First-principles data

[r2SCAN+rVV10] OSG network (SiCOH) of composition Si22C22O33H66 with as many CH3 groups as silicon atoms, one Kr atom, at the transition state in the bottleneck of one simulation cell, centered 1.68 Å from the nearest atom of the unperturbed glass, shortest contact Kr···H 2.78 Å (remark: the glass is a bond-switching model; what the saddle joins is unconfirmed; the top is approximate, as no saddle converged): krypton partial charge from Bader analysis = 0.01 e, maximum host-atom displacement = 1.93 Å, glass strain energy = 0.41 eV
[r2SCAN+rVV10] LaAlO3 (amorphous), one Kr atom, at one cell's bottleneck, in a ring of 1 Al, 4 La and 5 O atoms, centred 1.32 Å from the nearest atom of the undisturbed glass, closest contact Kr to O 2.73 Å, at the transition state (remark: a learned potential made the glass; bonds of the glass change; a lower path may be missing): krypton partial charge from Bader analysis = 0.00 e, maximum host-atom displacement = 1.72 Å, glass strain energy = 3.90 eV
[r2SCAN+rVV10] silicon (amorphous, hydrogenated, 10 at.% H, cell formula H12Si108), one Kr atom, at one cell's bottleneck, in a ring of 16 Si atoms, centred 1.36 Å from the nearest atom of the undisturbed glass, closest contact Kr to H 2.31 Å, at the transition state (remark: a learned potential made the glass): krypton partial charge from Bader analysis = -0.02 e, maximum host-atom displacement = 1.04 Å, glass strain energy = 1.42 eV
[r2SCAN+rVV10] Zr2Al2O7 (amorphous), one Kr atom, at rest in the deepest energy well of a single cell, centered 2.4 Å from the closest atom of the undisturbed matrix, with a closest contact of 2.73 Å between Kr and O (remark: a learned potential made the glass; bonds of the glass change): krypton partial charge from Bader analysis = -0.02 e, maximum host-atom displacement = 0.78 Å, glass strain energy = 0.46 eV